formula, symmetry, case, functional, substitutional energy [eV]
RbEuS2O8, C2/c, "Br substituting for O (site 2 of 4), 1 in 32", PBEsol, 1.48